InGaZnO4 with an amorphous structure, O atom (bonded to 1 In, 2 Ga and 1 Zn; 3.49 Å from the defect) at interstitial H (charge +1; as a hydroxyl; nearest metals In at 2.4 Å, In at 2.6 Å, Ga at 2.9 Å, In at 3.0 Å and Ga at 3.1 Å) by HSE06 on r²SCAN geometries (remark: such values missed their lab check; a learned potential made the glass) -> quadrupole coupling C_Q of ¹⁷O 3.13 MHz